DFT-PBEsol predicts that CuTiP2 in P4/nmm, #129 (at the lattice parameters of CuZrP2) (remark: doubtful: the average over energy may be far from the value at the Fermi level itself, and can even change the other way) has an electronic density of states near the Fermi level (within about 0.2 eV) of 0.412 states/eV per atom.

DFT-r2SCAN gives ZrCu2Ni2Ga in Imm2 (-1% biaxial strain in the (001) plane) a longest Ga bond length in the first coordination shell of 2.979 angstrom and a strain perpendicular to the (001) plane of 1.261 %.

EV93 predicts that YZn3Co2 in Cmmm, #65 has an electronic density of states near the Fermi level (within about 0.2 eV) of 0.656 states/eV per atom, a DOS spin polarization near EF of -23.76 % and a max. atomic spin moment ms of 1.233 Bohr magnetons.

DFT-PBEsol gives CaPt3P in P4mm, #99 a volume of 17.2 Å3/atom.

PET-OMat-S (machine-learned potential) predicts that TiRu6Rh in Fm-3m, #225 has a Hill shear modulus of 124.8 GPa, an E_VRH of 322.2 GPa, an elastic modulus C11 of 359.4 GPa, an elastic modulus C12 of 204.3 GPa, an elastic modulus C44 of 171.8 GPa and a Hill-averaged Poisson ratio of 0.290.

DFT-PBEsol predicts that SrCaO2 in P-4m2, #115 has a volume of 19.2 Å3/atom.

DFT-PBEsol gives cubic iron(II) disulfide a theoretical lowest direct band-gap energy E_dir of 0.307 eV.

DFT-r2SCAN predicts that In4PNSb2 in R3m has a volume of 27.4 Å3/atom.